Calculated properties

Calculations on CaMgNH in I41md (-0.75% biaxial strain in the (100) plane) with PBE+D3(BJ) yield a cell volume per atom of 12.8 Å3/atom.